{"compound": "Ti13S24", "space_group": "P-1", "system": "(113) surface, ending in TiS2 (out of Ti7S12) over Ti3S5 (out of Ti6S12), Ti6S10 (out of Ti7S12) and Ti6S12", "method": "r2SCAN meta-GGA", "vacuum work function [eV]": 4.89}
{"compound": "Bi3SbS6", "space_group": "P21/m", "system": "S vacancy, site 2e at 0.75 0.25 0.2", "method": "r2SCAN+rVV10 with HSE06 band edges", "remark": "further charges may be stable", "emission bandwidth at 300 K for hole capture by a center of charge 0 [eV]": 0.36}
{"compound": "L12 Mn3Ir", "space_group": "Pm-3m", "system": "dilute Si solute", "method": "r2SCAN meta-GGA", "remark": "it replaces Mn; with a chemical potential of -0.23 eV for the replaced atom", "heat of solution with respect to the pure elemental solute [eV]": -0.54}
{"compound": "CaNi5Si2", "space_group": "Immm", "system": "(011) surface, ending in Ca over Ni", "method": "r2SCAN meta-GGA", "vacuum work function [eV]": 2.62}